Calculated properties

Pb(111) deposited on anatase-structured TiO2(101) by r2SCAN+rVV10 with HSE06 band edges => electron barrier 0.238 eV
Zn/AlGaSb2(110) Schottky junction by r2SCAN with HSE06 band edges (remark: this method failed a lab check: a barrier's change between two contacts on one III–V crystal; this method failed a lab check: a barrier's change between two nitrides or other such compounds on Si or Ge) => electron barrier 0.502 eV, hole barrier 0.346 eV
I4/mcm CuAl2(110) on P63mc CdS(0001)A by r2SCAN+rVV10 with HSE06 band edges (remark: this method failed a lab check: a barrier's change between two metals on one substrate) => electron barrier 0.367 eV, hole barrier 1.82 eV
P42/mnm IrO2(100) on P63/mmc Sc2O2S(0001) by r2SCAN+rVV10 with HSE06 band edges (remark: this method failed a lab check: a barrier's change between two metals on one substrate) => electron barrier 2.11 eV, hole barrier 1.13 eV